{"formula": "MoI₃", "sg": "Pmmn, no. 59", "case": "point defect Br_I (site 2 of 4), 1/24 substitution", "xc": "RS-DDH", "theoretical widest gap near the Fermi level [eV]": 2.400, "theoretical gap between filled and empty levels [eV]": 2.400, "net spin moment of the cell [μB]": 0.000, "largest spin moment on one atom [μB]": 2.235}
{"formula": "NbCl₃I", "sg": "C2/m, no. 12", "case": "point defect Te_Cl (2-fold site), 1/18 substitution", "xc": "r2SCAN+D3(BJ)", "theoretical widest gap near the Fermi level [eV]": 0.566, "theoretical gap between filled and empty levels [eV]": 0.000}
{"formula": "ordered In₀.₆₂₅Ga₀.₃₇₅Se₀.₆₂₅S₀.₃₇₅", "sg": "P3m1, no. 156", "xc": "DD-r2SCANH", "theoretical widest gap near the Fermi level [eV]": 1.710, "theoretical gap between filled and empty levels [eV]": 1.710}
{"formula": "C₃N", "sg": "Cmmm, no. 65", "case": "point defect V_C× (site 1 of 2), cell size N_atoms = 32", "xc": "sX-LDA", "theoretical widest gap near the Fermi level [eV]": 0.873, "theoretical gap between filled and empty levels [eV]": 0.873, "net spin moment of the cell [μB]": 2}